Formula  Space group  Theory  Result
Ni7MnSb2As2  I4/mmm  r2SCAN  magnitude of the Mn spin magnetic moment with spin-orbit coupling 3.61 Bohr magnetons; total m_s (with SOC) 4.30 μB per formula unit
La-Ni-Rh compound La2NiRh3  R-3m  r2SCAN  bulk modulus B_0 137 GPa